Simulation summary

We ran r²SCAN+rVV10 on a supported Bi_5 cluster on a single layer of MoTe₂ (most stable flat-lying geometry) and found that its closest Bi···Bi contact within the cluster is 2.84 angstrom, its shortest adsorbate–Te(surface) distance is 3.65 angstrom, its Bader charge transfer from the cluster to the support (positive when the cluster loses electrons) is 0.13 e, its total Hirshfeld spin moment of the cluster is 0.8 μB and its energy to detach the cluster from the support with its shape held frozen (positive if bound) is 1.16 eV.